DFT results

PET-MAD-S 1.6+D3(BJ) (machine-learned potential) predicts that TiSi2O6 (C222) (biaxially strained by +2.4% in the (100) plane) has an energy relative to the unstrained cell of 8.347 meV/atom and a mean in-plane stress, positive in tension of 3.692 GPa. Tersoff (force field) gives SiGe (P-6m2) (biaxially strained by -1.5% in the (10-10) plane) an energy relative to the unstrained cell of 5.733 meV/atom and a mean in-plane stress, positive in tension of -2.933 GPa. SevenNet-0 (machine-learned potential) predicts that TiNbO4 (Cmmm) (biaxially strained by +2% in the (001) plane) has an energy relative to the unstrained cell of 9.031 meV/atom and a mean in-plane stress, positive in tension of 6.272 GPa. MACE-MPA-0 (machine-learned potential) predicts that Ti3GeO8 (Cmmm) (biaxially strained by +1.2% in the (010) plane) has an energy relative to the unstrained cell of 4.984 meV/atom and a mean in-plane stress, positive in tension of 6.227 GPa.